Computed values

compound	symmetry	functional	remark	formation energy [eV per atom]
LaNi2PC	Cmcm	hybrid DFT (HSE06)	-	-0.38
Sn2Pb3S3Se2	R-3m	hybrid DFT (HSE06)	-	-0.49
LaLu$_2$Zn	P4mm	DFT (r2SCAN)	-	-0.13
YMoSi	P4/nmm	r2SCAN+rVV10	-	-0.59
MoSnPt$_2$Se$_8$	P2/m	rVV10	-	-0.28
Li$_2$HfCl$_6$	R$\bar{3}$	PET-OMat-S+D3(BJ) (machine-learned potential)	-	-2.15
LuMoO4F	P-1	hybrid DFT (HSE06)	-	-2.87
MnReGa2Si2	Imma	DFT (LDA)	doubtful: it includes the strain energy of another functional's geometry	-0.32
hexagonal CsKPdGe₂	P6̄m2, hexagonal	hybrid DFT (HSE06)	-	-0.15
Sr2Ti2SnO8	C2/m	MACE-MPA-0 (machine-learned potential)	-	-2.92
TiPt$_4$Al	Cmmm	MACE-MPA-0 (machine-learned potential)	-	-0.84
Au$_3$Ni	P6$_3$/mmc	DFT-PBEsol	-	0.08
ScPtNiGa	P-6m2	hybrid DFT (HSE06)	-	-0.91
Hf$_2$Ru$_6$B	Fm$\bar{3}$m	DFT (r2SCAN)	-	-0.42
Cu$_2$HgSiSSe$_3$	Cm	DFT-PBEsol	-	-0.32
NbMnTe$_4$	P2/m	r2SCAN+rVV10	-	-0.43